Computed values

surface reaction CH3C(CH2)CH2* + O* ⟶ CH3C(CH)CH2* + OH* on the Mo(321) slab by RPBE//rev-vdW-DF2 => activation energy E_a (reference: reactants adsorbed separately) 1.68 eV
surface reaction CH2CCHC* + O* ⟶ CHCCHC* + OH* on the Ru(0001) slab by RPBE//rev-vdW-DF2 => activation energy E_a (reference: reactants adsorbed separately) 1.60 eV